Simulation summary

DD-PBE0 on HSE06 geometries predicts that the La vacancy next to a Hf substitutional on La (V_La–Hf_La) in hexagonal La2O3 (charge +1, spin 1/2, about C1 symmetry, nucleus: La with 7 O at 2.27 to 2.82 Å, 2.63 Å from the atom with the most spin) (remark: a lower, rearranged state exists; the isotropic part lacks core polarization) has an isotropic HFCC for lanthanum-139 of -10.3 MHz and an axial component T of the ¹³⁹La A-tensor (A∥ = a_iso + 2T) of 0.82 MHz.